[HSE06 hybrid DFT] bixbyite In₂O₃, aluminum–nitrogen complex (Al_In–N_O), charge +2, spin 1/2, on the In site with 6 O at a mean 2.19 Å, about C1 symmetry, nucleus: In with 5 O at 2.16 to 2.19 Å and 1 N at 2.53 Å, 2.53 Å from the atom with the most spin: NQCC of ¹¹⁵In = 157 MHz, ηQ = 0.76, Voronoi atomic spin population ρ = -0.003 electrons, PAW-sphere s spin population of the atom = -0.003 electrons, integrated p spin density inside the atomic PAW sphere = -0.002 electrons